Calculated properties

Mo1 Si2 (I4/mmm), C11b phase, pure shear stress on the (011) plane in the [100] direction / r²SCAN (remark: not checked against measurements; in r2SCAN an instability sets in before the peak) / critical engineering shear strain at the stress peak 17.5 %
wurtzite AlN with 16.7% Sc on the cation sublattice, (0001) thin film, +3% epitaxial strain, one Al40Sc8N48 SQS supercell, lowest unconstrained path found for ferroelectric switching of 48 f.u. / HSE06 on r2SCAN+rVV10 geometries / calculated energy gap (at the transition state) 4.15 eV
β-Ga2O3, point defect C_{i}, charge +3, spin 1/2, about Cs symmetry, nucleus: Ga with 6 O at 1.91 to 2.11 Å, 4.84 Å from the atom with the most spin, mean of 2 alike / DD-PBE0 on HSE06 geometries (remark: this charge is never the stable one; the isotropic part lacks core polarization) / A_iso(⁶⁹Ga) 14.8 MHz / axial hyperfine coupling constant b of ⁶⁹Ga (with A∥ = a + 2b) 0.73 MHz
surface-hydroxylated m-HfO2(-111) (2.3 OH_t and 2.3 OH_br per nm²), C atom (in C12H14Hf; bonded to 3 C and Hf; C-C 1.41 to 1.49 Å, C-Hf 2.61 Å) of the adsorbed product of the step O-H* + O-Hf(MeCp)2(OMe)* → (O)2Hf(MeCp)2* + MeOH (earlier: Hf(MeCp)2Me(OMe) binds at O-H and loses Me as CH4), at a coverage of 0.76/nm² / r2SCAN+rVV10 (remark: the product may have lower forms) / Δz above the uppermost heavy atom of the adsorbate-free surface 1.7 Å
amorphous GaZnO_x (Ga/Zn = 2/1), Ga atom (neighbours O at 1.85, 1.85, 1.86 and 1.87 Å; nearest metal Zn at 2.82 Å; 7.81 Å from the defect) at an O vacancy holding one H (charge 0; as H on metal; the missing O was bonded to 2 Ga and 1 Zn; nearest metals Ga at 1.9 Å, Ga at 2.0 Å, Zn at 2.1 Å, Ga at 2.6 Å and Zn at 3.1 Å) / LAK on r2SCAN geometries (remark: not checked against measurements; a learned potential made the glass; the isotropic part lacks core polarization; this form is never the stable one in HSE06) / A_iso(⁶⁹Ga) 85.7 MHz / ⁶⁹Ga principal hyperfine coupling (smallest in magnitude) 81.9 MHz / intermediate-magnitude principal component of the gallium-69 hyperfine interaction 82.2 MHz / ⁶⁹Ga hyperfine principal value (largest in magnitude) 92.8 MHz
Os (P63/mmc), free-standing 1.5 nm diameter [0001] nanowire, 54 atoms/cell / r²SCAN (remark: magnetic here, unlike the bulk, perhaps spuriously) / mean relative bond-length change Δd/d_0 on relaxing the ideal bulk-truncated structure -1.2 % / maximum internuclear distance across the wire 13.5 Å
Li1 Nb1 O3 (R3c), LiNbO3-type phase, under pure shear stress on (0001) along [2-1-10] / RPBE (remark: the same calculation in r2SCAN missed its lab check) / theoretical strength in shear τ_th (first local maximum of the Cauchy stress) 2.68 GPa
Zr-substituted R3m InGaZnO4 (In-site fraction 6.25%, dopant density 7.7×10²⁰ cm⁻³), gallium and zinc occupying different crystal layers, neutral dopant superlattice, r2SCAN cell parameters of the undoped host, SOC excluded / LAK on r2SCAN geometries (remark: the same calculation in HSE06 missed its lab check) / Fermi energy E_F above the valence-band maximum (VBM) 2.970 eV / blue shift of the absorption edge 1.001 eV / optical effective mass of electrons m*_opt 0.397 m0 / unscreened plasma energy ħω_p 1.63 eV
AlH3(N(CH3)3) adsorbed on Mo(110) precovered with 10.7 F per nm², slab cell with a surface area of 1.12 nm² / rev-vdW-DF2 (remark: the layer rearranges into a higher form than its reference, and a lower one may exist; an adsorbed state may be short-lived; it may split as it lands; the layer has a lower arrangement that the search missed) / d(Al_ads–Mo_surf), shortest 2.58 Å / d(H_ads–Mo_surf), shortest 1.85 Å / Al–N bond length in the adsorbate 1.97 Å / C–N bond length in the adsorbate 1.49 Å / max. Al-H bond length (adsorbate) 1.91 Å
HfSiO4 (I41/amd), Si on Hf's site next to interstitial H, charge -1, C1 symmetry / PBEsol at r2SCAN's lattice / hydrogen–silicon bond distance in the defect center 1.421 Å
gaseous YOCl, name: chlorooxoyttrium / ωB97X-D3(BJ) / zero-point energy correction 0.084 eV
neutral Si–N hydrolysis of Si(NHSiH3)2F-NHSiH3 (Si3N4 cluster model) in water, associative pathway in pure water, 3 extra explicit H2O / ωB97M-V/SMD//B3LYP-D4 (remark: this method missed its lab check) / free energy of the pre-reaction complex with respect to the isolated reactants at 25 °C 22.2 kJ/mol / G(TS1) − G(separated reactants) for Si–O formation at 25 °C 41.8 kJ/mol / relative Gibbs energy of intermediate 1 (adduct, 25 °C, separated reactants = 0) 32.6 kJ/mol / Gibbs free energy of TS2 (3 H transfers) relative to the separated reactants at 25 °C 68.5 kJ/mol / relative Gibbs energy of the adduct INT2 (25 °C, separated reactants as zero) 12.2 kJ/mol / free energy of the third transition state (Si-N bond breaking) with respect to the isolated reactants at 25 °C 12.5 kJ/mol
Pt(111) (clean surface), reaction Ru(PhEt)(Et-chd) → Ru(Et-chd)* + PhEt* (Ru(PhEt)(Et-chd) = (1-ethyl-1,4-cyclohexadiene)(ethylbenzene)ruthenium), cell footprint 1.07 nm², gas pressure set to 10 Pa / transition-state theory on rev-vdW-DF2//r2SCAN+rVV10 (remark: this method missed its lab check on sticking probabilities; a higher saddle may lie on the way; an upper limit; crowded by its periodic images; its electronic state is in doubt; no saddle was found; the adsorbed molecule has a nearly broken bond) / log10(r_net / s⁻¹) per site at 150 °C, competing reactions neglected 4.2 / log10(r_net / s⁻¹) per site at 250 °C, competing reactions neglected 4.1 / log10(r_net / s⁻¹) per site at 350 °C, competing reactions neglected 4.1 / log10(r_net / s⁻¹) per site at 450 °C, competing reactions neglected 4.0
Cl atom elimination upon electron attachment to isolated InCl(NH3) yielding In(NH3)⁻ as fragments held weakly together / B2GP-PLYP-D3(BJ)//ωB97X-D3(BJ) (remark: not checked against measurements) / thermochemical threshold at 0 K 4.46 eV
tetragonal PbTiO3, point defect F_{O}, substitutional site 1b, coordination number 1 with Ti ligands, mean bond length at the site 1.76 Å / r2SCAN with HSE06 band edges (remark: a further charge may be stable; this method missed its lab check) / maximum stable charge state, q_max 1 e / lowest value of q among the stable charge states 0.00 e
extra H atom at an interstitial site near the amorphous Al2O3/amorphous InGaZnO4 interface, z = 4.7 Å into a-InGaZnO4 (z = 0 at interface 1), nearest bonded atoms 1 O at q = +1, 1 In and 1 Zn at q = -1 / HSE06 (remark: one site in one model; one charge is only metastable; the glass itself may hold the carrier; includes a wider rearrangement of the stack; not converged with the cell's size; its depth differs with its charge; this method missed its lab check; includes rebonding) / ΔQ (+1/-1) 31.2 amu^½ Å